DFT results

Cd5ZnSe2S2Te2 (space group Cm) / CAM-B3LYP / ΔE_mix vs. Cm Cd₅ZnSe₄Te₂ and Cm Cd₅ZnS₄Te₂ 0.573 meV atom⁻¹